Calculations on the reaction Ir(EtCp)(CO)2* + O* → Ir(CO)2* + cyclo[C(CH2CH3)(O)CHCHCHCH]* on Ir(111) with rev-vdW-DF2 (remark: the saddle is only one stage's, and another may be higher; a lower path, on which other bonds change too, may exist; a much lower path may exist; DFT didn't follow the whole path) yield a breaking Ir-C bond distance at the TS of 2.38 angstrom, a TS C···O distance (bond formation) of 1.99 angstrom, a transition-state imaginary-mode wavenumber with immobile slab atoms, sign dropped of 256 cm⁻¹, a q_Bader(ads) at the TS of -0.83 e and a ZPVE correction to the forward barrier height of -0.04 eV.